Q: What does DFT (PBEsol) give for 15R-SiC (R3m) (+1.6% uniaxial strain along [11-20])?
A: The energy relative to the unstrained cell is 3.721 meV/atom and the uniaxial stress, positive in tension is 7.136 GPa.

Task: estimate the DFT (PBEsol) result for In₅GaAsPSb₄ (#8) (-0.5% [100] uniaxial strain).
Answer: energy relative to the unstrained cell 0.112 meV/atom and uniaxial stress, positive in tension -0.230 GPa

Q: What does SG4 give for ordered Ba₀.₅Sr₀.₅Te (#166) (+1.5% [112̄0] uniaxial strain)?
A: The energy relative to the unstrained cell is 0.995 meV/atom and the uniaxial stress, positive in tension is 0.564 GPa.

Q: What does HSE12 give for CdSe (Fm-3m) (+1% biaxial strain in the (001) plane)?
A: The energy relative to the unstrained cell is 1.780 meV/atom and the mean in-plane stress, positive in tension is 1.214 GPa.

Task: estimate the SevenNet-l3i5 (machine-learned potential) result for antiperovskite Sr₃NSb ((001) plane strained biaxially by -3%).
Answer: energy relative to the unstrained cell 16.73 meV/atom and mean in-plane stress, positive in tension -3.307 GPa

Task: estimate the DFT-LDA result for rock-salt CaO (Fm-3m) (+3.6% shear strain between [110] and [001]).
Answer: energy relative to the unstrained cell 4.370 meV/atom and shear stress 2.942 GPa

Q: What does r2SCAN meta-GGA give for Ga₂SSe₂ (#44) (+2% equibiaxial strain in (001), other strain components zero)?
A: The energy relative to the unstrained cell is 4.896 meV/atom and the mean in-plane stress, positive in tension is 1.731 GPa.

Task: estimate the DFT (PBEsol) result for Si7C (Pmm2) (+1.2% uniaxial strain along [010]).
Answer: energy relative to the unstrained cell 1.396 meV/atom and uniaxial stress, positive in tension 2.136 GPa

Q: What does DFT (PBEsol) give for wolframite InTaO₄ (#13) (+1% [010] uniaxial strain)?
A: The energy relative to the unstrained cell is 0.587 meV/atom and the uniaxial stress, positive in tension is 1.558 GPa.

Q: What does CHGNet 0.3.0 (machine-learned potential) give for NiCuSb2 (P-3m1) (-2% biaxial strain in the (11-20) plane)?
A: The energy relative to the unstrained cell is 2.713 meV/atom and the mean in-plane stress, positive in tension is -1.175 GPa.

Task: estimate the r2SCAN+rVV10 result for barium aluminum oxide (BaAl₂O₄) (#182) (-0.75% [11̄00] uniaxial strain).
Answer: energy relative to the unstrained cell 0.295 meV/atom and uniaxial stress, positive in tension -0.854 GPa

Task: estimate the MACE-MPA-0 (machine-learned potential) result for TaTi2SiC4 (P3m1) (-0.8% uniaxial strain along [0001]).
Answer: energy relative to the unstrained cell 0.490 meV/atom and uniaxial stress, positive in tension -1.511 GPa

Q: What does optB88-vdW give for L10 FePt (#123) (+3% [100] uniaxial strain) (remark: doubtful)?
A: The energy relative to the unstrained cell is 10.26 meV/atom.

Task: estimate the CHGNet 0.3.0 (machine-learned potential) result for MgZnTe2 (Pmc21) (-2.4% biaxial strain in the (100) plane).
Answer: energy relative to the unstrained cell 4.319 meV/atom and mean in-plane stress, positive in tension -0.814 GPa

Q: What does DFT (PBEsol) give for Sc3AlN4 (Pm-3m) (-1.5% uniaxial strain along [001])?
A: The energy relative to the unstrained cell is 3.021 meV/atom and the uniaxial stress, positive in tension is -6.054 GPa.

Task: estimate the MEAM (force field) result for L12-ordered Fe₃Pt ((111) plane strained biaxially by +3%).
Answer: energy relative to the unstrained cell 21.60 meV/atom and mean in-plane stress, positive in tension 8.513 GPa